Simulation summary

According to GGA-PBEsol, the (10-10) face of SrPd2In (space group P6_3/mmc) (film thickness 11.9 Å) has a N(E) within ~0.2 eV of EF of 0.463 states/eV per atom. According to r²SCAN, a (100) slab of NiAl2 (thickness ≈ 13 Å, indexed as {111} in the underlying cubic cell, Ga substituted for the outermost Al) (remark: doubtful) has a N(E) within ~0.2 eV of EF of 0.521 states/eV per atom. According to r²SCAN, zirconium on the hafnium site (site 2 of 2) in Hf4GaGeC2 (space group P-6m2) (1 out of 16) has a ΔE_sub of 0.0 eV. According to GGA-PBEsol, ruthenium on the cobalt site (next to 2 Co and 10 Cu) in Co2PtCu5 (space group Cmmm) (1 out of 8) has a N(E) within ~0.4 eV of EF of 0.911 states/eV per atom, a near-EF spin polarization of -57.04 % and a largest atomic spin magnetic moment of 1.641 Bohr magnetons. At the HSE level, TaNb3Au8 (space group Immm) shows an E_form of -0.1 eV/atom. At the PBEsol+SOC level, a neutral palladium-on-calcium antisite in CaPdO3 (space group Cmcm) (calculated in a cell of 30 atoms) shows a net spin magnetization integrated over the cell of 1.984 Bohr magnetons, a largest atomic spin magnetic moment of 0.897 Bohr magnetons and a magnitude of the largest atomic orbital magnetic moment of 0.188 Bohr magnetons. At the r²SCAN level, a neutral In-on-Sc antisite (next to 2 In and 10 Sc) in Sc7In (space group Fm-3m) (32-atom cell) shows an average outward breathing displacement of the defect's nearest neighbours of -0.020 Å and a largest host-atom relaxation distance of 0.081 Å. According to HSE, BaPt3 (space group R-3m) has a N(E) within ~0.2 eV of EF of 0.439 states/eV per atom. According to r²SCAN, the (110) face of In3Te (space group P4/mmm) (film thickness 8.3 Å) has an average distance from each atom to its closest neighbor of 3.305 Å, a slab thickness between the outermost nuclei of 5.958 Å and a smallest interatomic separation of 3.281 Å. According to HISS, Ge substituting for P in LiPVO4F (space group P-1) (1 in 4) has a calculated gap between the highest occupied and lowest unoccupied levels of 3.351 eV, a net spin magnetization integrated over the cell of 7 Bohr magnetons and a largest atomic spin magnetic moment of 1.651 Bohr magnetons. At the rVV10 level, bismuth on the tin site (next to 4 Ge) in Si3Ge2Sn (space group Cm) (1 out of 6) shows a calculated gap between the highest occupied and lowest unoccupied levels of 0.000 eV. According to r²SCAN+rVV10, the (100) surface of Ta6CrRu (space group I4/mmm) (8.9 Å film) has a specific surface energy of 3.2 J m-2. According to PET-OMat-S+D3(BJ) (machine-learned potential), a neutral missing sulfur atom (next to 2 Cd and 2 Mg) in MgCd5S2Te4 (space group Cm) (24-atom supercell, elemental reference states) has a defect formation energy of 3.3 eV. According to HSE, the (100) face of Fe5Ga (space group Cmmm) (film thickness 5.9 Å) has a work function φ of 4.6 eV. At the GGA-PBEsol level, FePtCo2Mn8 (space group Pm) (remark: doubtful) shows a calculated band gap of 0.0 eV. According to GGA-PBEsol, platinum on the iridium site (site 2 of 3) in La4Ir3Ga (space group Pmm2) (1 out of 12) has a N(E) within ~0.4 eV of EF of 0.632 states/eV per atom. At the r²SCAN level, Li substituting for Ru in CsCl-type RuSi (space group Pm-3m) (1 in 16) shows a ΔE_sub of 1.8 eV. According to r²SCAN, LaCuZnGa2 (space group I-4m2) has an E_form of -0.5 eV/atom. At the r²SCAN level, the (001) face of Y4Ga2N (space group I4/mmm) (film thickness 7.4 Å) shows a work function φ of 2.8 eV. According to GGA-PBEsol, Ag4TeSe2S3 (space group C2/m) has a volume of 19 Å³ per atom. According to vdW-DF3-opt2, the (100) face of CaPt2GeSi (space group P4/nmm) (film thickness 12.7 Å) has a work function φ of 4.2 eV. At the r²SCAN+D3(BJ) level, Cu2VS4 (space group P-42m) shows a N(E) within ~0.4 eV of EF of 0.622 states/eV per atom. At the optB86b-vdW level, ZrMoSeTe3 (space group P3m1) shows a N(E) within ~0.4 eV of EF of 0.399 states/eV per atom. According to r²SCAN+D3(BJ)-ATM, Rh2Sn3 (space group P6_3/mmc) has an E_form of -0.4 eV/atom. At the DFT-LDA level, a neutral Ge vacancy (next to 8 Ge, 2 Nb, 1 Si and 3 Ti) in Ti3NbGe5Si3 (space group P2) (36-atom cell) shows a N(E) within ~0.4 eV of EF of 0.431 states/eV per atom. At the mBEEF level, Ta2CoSi2 (space group Immm) shows a N(E) within ~0.4 eV of EF of 0.534 states/eV per atom. At the rVV10 level, a two-dimensional structure of Ta2Mo3S5Se5 (space group Cm) (1 monolayer) shows a N(E) within ~0.2 eV of EF of 0.473 states/eV per atom. According to r²SCAN+rVV10, manganese on the nickel site in Sc3Ni2Ga (space group P4/mmm) (1 out of 8) has a N(E) within ~0.4 eV of EF of 0.598 states/eV per atom. According to r²SCAN, the (100) surface of TiTaSb (space group I4/mmm) (6.0 Å film) has an average distance from each atom to its closest neighbor of 2.773 Å, a slab thickness between the outermost nuclei of 4.211 Å and a smallest interatomic separation of 2.687 Å. At the r²SCAN level, Rh3Co7 (space group Amm2) shows a polycrystalline longitudinal sound velocity of 5.956 km/s, a S-wave velocity of the polycrystalline material of 3.046 km/s and a Debye characteristic temperature from elastic data of 445.6 K. At the GGA-PBEsol level, Dy substituting for Y in YB6 (space group Pm-3m) (1 in 8) shows a ΔE_sub of -0.4 eV. At the HISS level, the (11-20) face of HfTa3C2As2 (space group P3m1) (film thickness 8.3 Å) shows a work function φ of 4.2 eV.